Computed values

We ran DFT (LDA) on monoclinic Ge₂SSe (Pm) (under biaxial strain of +1% in the (001) plane) and found that its mean atomic volume is 21 Å^3/atom.
When a two-dimensional crystal of platinum disulfide (PtS₂) is calculated with DFT-PBEsol, the ionization energy is 6.3 eV.
When orthorhombic GeSi₂O₆ (C222) (under biaxial strain of +1.2% in the (001) plane) is calculated with rigid-ion Morse (force field), the E(ε) − E(0) is 1.731 meV atom⁻¹ and the avg. in-plane stress (+ = tension) is 1.545 GPa.
We ran PET-OMat-S (machine-learned potential) on MoCrSb4 (P2/m) (-0.5% biaxial strain in the (001) plane) and found that its E(ε) − E(0) is 0.475 meV atom⁻¹ and its avg. in-plane stress (+ = tension) is -0.639 GPa.
When Cu5Co3 (P-6m2) is calculated with DFT (r2SCAN), the average DOS within approximately ±0.2 eV of the Fermi level is 0.572 states/eV per atom, the near-E_F spin polarization is -49.77 % and the maximum local spin moment is 1.874 μB.
When CuAlTi2O6 (R3) (-2.25% biaxial strain in the (0001) plane) is calculated with r2SCAN+D3(BJ)-ATM, the E(ε) − E(0) is 14.03 meV atom⁻¹ and the avg. in-plane stress (+ = tension) is -10.68 GPa.
When rhombohedral zinc iron hafnium oxide ZnFe₂HfO₆ (R3) is calculated with DFT-PBE, the compression modulus is 162 GPa.
When iron pyrite (FeS₂) is calculated with DFT-PBE, the calculated band-gap energy is 0.3 eV.